formula; case; functional; remark; result
aqueous Si(GeH3)F2-GeH3 + HF reaction (Si–Ge cleavage, SiGe cluster model); 3 additional explicit H₂O, etchant at 1 mol L⁻¹, associative reaction path; PBE0-D3(BJ)/SMD//B3LYP-D4; this method missed its lab check; "G_rel of the reactant complex (RC) at 25 °C, with the infinitely separated reactants set to zero 34.6 kJ/mol; Gibbs free energy of the first transition state (Si-F bond formation and H transfer) relative to the separated reactants at 25 °C 33.6 kJ/mol; Gibbs free energy of the first intermediate (adduct) relative to the separated reactants at 25 °C 22.3 kJ/mol; Gibbs free energy of TS2 (Si–Ge bond cleavage) relative to the separated reactants at 25 °C 66.1 kJ/mol; Gibbs energy of the 2nd intermediate with respect to the infinitely separated reactants at 25 °C (bond ruptured, new group attached to the centre) 64.4 kJ/mol; ΔG of the product complex vs. separated reactants (25 °C) -58.2 kJ/mol"
hydrolysis of the Si–N bond in the SiCN cluster model Si(CH3)2(NH2)-NHSiH3 by H2O in aqueous solution; in neat water with 3 additional explicit waters, direct route without adduct formation; PBE0-D3(BJ)/SMD//B3LYP-D4; this method missed its lab check; "G_rel of the reactant complex (RC) at 25 °C, with the infinitely separated reactants set to zero 10.9 kJ/mol; ΔG(separated reactants → TS, 25 °C) for concerted Si–O formation, Si–N cleavage and H transfer 117.1 kJ/mol; ΔG of the product complex vs. separated reactants (25 °C) -20.0 kJ/mol"
Si–H bond cleavage in Si(SiH3)F2-H (Si cluster model) by H2O in aqueous solution; associative mechanism, in pure water, 3 extra water molecules treated explicitly; r²SCAN-D4/SMD//B3LYP-D4; this method missed its lab check; "G_rel of the reactant complex (RC) at 25 °C, with the infinitely separated reactants set to zero 17.4 kJ/mol; Gibbs free energy of the first transition state (Si-O bond formation and 2 H transfers) relative to the separated reactants at 25 °C 34.0 kJ/mol; ΔG of the adduct intermediate with respect to the separate reactants at 25 °C 17.9 kJ/mol; Gibbs free energy ΔG at 25 °C of the second transition state, in which the Si–H bond breaks and hydrogen is transferred, referenced to infinitely separated reactants 38.8 kJ/mol; ΔG of the product complex vs. separated reactants (25 °C) -88.7 kJ/mol"
cleavage by aqueous HF of the Zr–N bond in a ZrF3-NHZr(OH)3 cluster modeling the oxidized surface of zirconium nitride; 3 additional explicit H₂O, etchant at 1 mol L⁻¹, path starting with binding of the new group at the metal center; ωB97M-V/SMD//B3LYP-D4; "this method missed its lab check; includes the metal's uptake of water; the metal may hold too few waters; forms with a further bridge, which can be much lower, were left out"; "G_rel of the reactant complex (RC) at 25 °C, with the infinitely separated reactants set to zero -152.6 kJ/mol; Gibbs energy of activation Δ‡G for TS1 measured from the isolated reactants (formation of the Zr-F bond, 25 °C) -127.3 kJ/mol; relative Gibbs energy ΔG of the intermediate (bond uncleaved, incoming non-water group bound to the metal, 25 °C, separated reactants as zero) -215.3 kJ/mol; Gibbs free energy of TS2 (Zr–N bond cleavage) relative to the separated reactants at 25 °C -154.4 kJ/mol; ΔG of the product complex vs. separated reactants (25 °C) -247.6 kJ/mol"
Si-F cleavage by NH3(aq) in SiF3-F; 3 additional explicit H₂O, etchant at 1 mol L⁻¹, associative reaction path; PBE0-D3(BJ)/SMD//B3LYP-D4; this method missed its lab check; "G_rel of the reactant complex (RC) at 25 °C, with the infinitely separated reactants set to zero 32.0 kJ/mol; Gibbs free energy of the first intermediate (adduct) relative to the separated reactants at 25 °C -63.8 kJ/mol; free energy of the second transition state (2 hydrogen transfers) with respect to the isolated reactants at 25 °C -18.2 kJ/mol; ΔG of the second intermediate vs. separated reactants (adduct, 25 °C) -14.5 kJ/mol; free-energy change at 25 °C on going from the isolated reactants to the third transition state (formation of the Si-N bond) 13.9 kJ/mol; ΔG(INT3, adduct) vs. separated reactants at 25 °C -46.0 kJ/mol"
the aqueous cleavage of the Si-C bond of Si(OH)3-CH3 (a cluster model of a low-k organosilicate) by HF; 3 further explicit waters, etchant at 1 mol/L, associative path; ωB97M-V/SMD//B3LYP-D4; this method missed its lab check; "G_rel of the reactant complex (RC) at 25 °C, with the infinitely separated reactants set to zero 21.0 kJ/mol; Gibbs free energy of the first transition state (Si-F bond formation and H transfer) relative to the separated reactants at 25 °C 74.8 kJ/mol; ΔG of the adduct intermediate with respect to the separate reactants at 25 °C 68.3 kJ/mol; G_rel of TS2 (Si–C scission + 2 H transfers, 25 °C, zero at isolated reactants) 161.0 kJ/mol; ΔG of the product complex vs. separated reactants (25 °C) -87.5 kJ/mol"
the aqueous cleavage of the Ga-Sb bond of Ga(OH)2(H2O)-SbH2 (a cluster model of GaSb) by HBr; 3 further explicit waters, etchant at 1 mol/L, its parts already together, direct path with no adduct; PBE0-D3(BJ)/SMD//B3LYP-D4; "this method missed its lab check; includes the metal's uptake of water; the metal may hold too few waters"; "G_rel of the reactant complex (RC) at 25 °C, with the infinitely separated reactants set to zero -34.3 kJ/mol; G(TS1) − G(separated reactants) for H transfer at 25 °C 44.4 kJ/mol; free-energy change at 25 °C from the separated reactants to the intermediate with the bond unbroken and no new group besides water on the metal 28.0 kJ/mol; Gibbs energy of the second transition state relative to the separated reactants (Ga-Br forms and Ga-Sb breaks, 25 °C) 42.1 kJ/mol; ΔG of the product complex vs. separated reactants (25 °C) -14.9 kJ/mol"
the aqueous cleavage of the Si-N bond of Si(NH2)3-N(CH3)SiH3 (a cluster model of SiCN) by water; 3 further explicit waters, in pure water, associative path; ωB97M-V/C-PCM//B3LYP-D4; this method missed its lab check; "G_rel of the reactant complex (RC) at 25 °C, with the infinitely separated reactants set to zero 20.4 kJ/mol; Gibbs energy of activation Δ‡G for TS1 measured from the isolated reactants (formation of the Si-O bond, 25 °C) 90.4 kJ/mol; Gibbs free energy of the first intermediate (adduct) relative to the separated reactants at 25 °C 12.5 kJ/mol; relative free energy of the second transition structure (H transfer) at 25 °C, with the sum of the isolated reactants set to zero 39.5 kJ/mol; ΔG of the second intermediate vs. separated reactants (adduct, 25 °C) 25.7 kJ/mol; Gibbs free energy of TS3 (H transfer) relative to the separated reactants at 25 °C 68.6 kJ/mol"